Simulation summary

Sr₃Ni₂O₆ (strontium nickel oxide) (#167) was studied in r2SCAN+U, where its rms displacement along one axis at 0 K (Sr) equals 0.037 Å, its rms displacement along one axis at 0 K (Ni) equals 0.038 Å and its rms displacement along one axis at 0 K (O) equals 0.055 Å.
Within r2SCAN+U, Sr₃NiPtO₆ (strontium nickel platinum oxide) (#167) is found to have a rms displacement along one axis at 0 K (Sr) of 0.038 Å, a rms displacement along one axis at 0 K (Ni) of 0.044 Å, a rms displacement along one axis at 0 K (Pt) of 0.025 Å and a rms displacement along one axis at 0 K (O) of 0.057 Å.
LaNiSi (lanthanum nickel silicide) (#109) was studied in r2SCAN, where its rms displacement along one axis at 0 K (La) equals 0.038 Å, its rms displacement along one axis at 0 K (Ni) equals 0.047 Å and its rms displacement along one axis at 0 K (Si) equals 0.053 Å.
Within r2SCAN, Ni₆Nb₇ mu phase is found to have a rms displacement along one axis at 0 K (Nb) of 0.035 Å and a rms displacement along one axis at 0 K (Ni) of 0.040 Å.
Within r2SCAN, CuGeO3 (R-3) is found to have a rms displacement along one axis at 0 K (Cu) of 0.042 Å, a rms displacement along one axis at 0 K (Ge) of 0.037 Å and a rms displacement along one axis at 0 K (O) of 0.060 Å.
Within r2SCAN, Sc₅Hf₃N₈ (scandium hafnium nitride) (#166) is found to have a rms displacement along one axis at 0 K (Sc) of 0.038 Å, a rms displacement along one axis at 0 K (Hf) of 0.026 Å and a rms displacement along one axis at 0 K (N) of 0.050 Å.
Within r2SCAN+rVV10, Ba2P7I (P21/m) is found to have a rms displacement along one axis at 0 K (Ba) of 0.043 Å, a rms displacement along one axis at 0 K (P) of 0.055 Å and a rms displacement along one axis at 0 K (I) of 0.044 Å.
Within r2SCAN, AlTaO4 (Pnc2) is found to have a rms displacement along one axis at 0 K (Al) of 0.045 Å, a rms displacement along one axis at 0 K (Ta) of 0.026 Å and a rms displacement along one axis at 0 K (O) of 0.051 Å.
intermetallic Ta₃W (#123) was studied in r2SCAN, where its rms displacement along one axis at 0 K (Ta) equals 0.029 Å and its rms displacement along one axis at 0 K (W) equals 0.028 Å.
Within r2SCAN+rVV10, ZnBiO₂F (#99) is found to have a rms displacement along one axis at 0 K (Bi) of 0.032 Å, a rms displacement along one axis at 0 K (Zn) of 0.041 Å, a rms displacement along one axis at 0 K (O) of 0.056 Å and a rms displacement along one axis at 0 K (F) of 0.076 Å.
Mg₂VF₆ (magnesium vanadium fluoride) (#136) was studied in r2SCAN+U, where its rms displacement along one axis at 0 K (Mg) equals 0.050 Å, its rms displacement along one axis at 0 K (V) equals 0.040 Å and its rms displacement along one axis at 0 K (F) equals 0.060 Å.
CsIO₄ (#62) was studied in r2SCAN, where its rms displacement along one axis at 0 K (Cs) equals 0.052 Å, its rms displacement along one axis at 0 K (I) equals 0.046 Å and its rms displacement along one axis at 0 K (O) equals 0.086 Å.
Li9NS3 (Pm-3m) was studied in r2SCAN, where its rms displacement along one axis at 0 K (Li) equals 0.090 Å, its rms displacement along one axis at 0 K (N) equals 0.059 Å and its rms displacement along one axis at 0 K (S) equals 0.053 Å.
Within r2SCAN+U, Ni2Co(PO4)2 (P21) is found to have a rms displacement along one axis at 0 K (Ni) of 0.040 Å, a rms displacement along one axis at 0 K (Co) of 0.041 Å, a rms displacement along one axis at 0 K (P) of 0.039 Å and a rms displacement along one axis at 0 K (O) of 0.054 Å.
ZnIr₂Se₄ (zinc iridium selenide) (#227) was studied in r2SCAN, where its rms displacement along one axis at 0 K (Zn) equals 0.046 Å, its rms displacement along one axis at 0 K (Ir) equals 0.027 Å and its rms displacement along one axis at 0 K (Se) equals 0.036 Å.
MgRuO₄ (magnesium ruthenium oxide) (#13) was studied in r2SCAN, where its rms displacement along one axis at 0 K (Mg) equals 0.051 Å, its rms displacement along one axis at 0 K (Ru) equals 0.031 Å and its rms displacement along one axis at 0 K (O) equals 0.055 Å.